| formula | space group | functional | energy of mixing from FeCoB and MnCoB in the Fmmm structure [meV/atom] |
|---|---|---|---|
| MnFeCo2B2 | #42 | PET-OMat-S (machine-learned potential) | 15.84 |